MoO2Cl2* dissociation to MoO2Cl* + Cl* on the (112) face of Si-terminated tetragonal MoSi2 carrying 4.0 N(CH3)2 per nm², 1.24 nm² cell | r²SCAN+rVV10//rev-vdW-DF2 (remark: the same calculation in rev-vdW-DF2 missed its lab check on clean surfaces' barriers; the saddle has no imaginary mode on a rigid slab; the surface itself rearranges) | ETS(covered) − ETS(clean), both relative to the gas phase 0.26 eV
C on As's site with added H near the interface of Al2O3 on As-terminated In0.5Ga0.5As(001), 3.8 Å into the In0.5Ga0.5As from interface 1, the upper As-terminated (001) face of In0.5Ga0.5As against Al2O3 | TASK (remark: one site in one model; shallow levels aren't counted) | stable charge state q for EF anywhere in the In0.5Ga0.5As band gap 0.00 e